Calculated properties

crystal	symmetry	method	result
monoclinic Ba2CoF10Mg2	C2/m, monoclinic	DFT (r2SCAN)	magnetic moment 0.00 μ_B/atom
orthorhombic ordered Sn2.25Ge0.75O4	C222, orthorhombic	DFT-PBEsol	V/N 15.1 Å³/atom